Calculated properties

When a (10-10)-cut slab of Hf6AgSb2 (about 13 Å thick (on the ordered crystal's own axes), with Zr for the outermost Hf) is calculated with r²SCAN, the density of electronic states g(E) within roughly 0.2 eV on either side of the Fermi level is 0.852 states/eV per atom.
When Pt8Cu in I4/mmm is calculated with SevenNet-l3i5 (machine-learned potential), the formation energy per atom is -0.04 eV/atom.
When a neutral O vacancy (site 2 of 3) in CaCoS2O8 in C2/m (36-atom cell) is calculated with optB88-vdW, the total spin moment ms of the cell is 9 μ_B and the maximum local spin moment is 2.616 μ_B.
When RbMnI3 in P63/mmc is calculated with PBEsol+DMFT, the largest local d moment surviving at long times in the paramagnet is 4.860 μ_B and the maximum short-time (τ = 0) d-shell moment is 4.873 μ_B.